According to DFT (r2SCAN), RbMg$_3$CdP$_3$ (Pmm2) has a CBM effective mass of 0.39 m_e.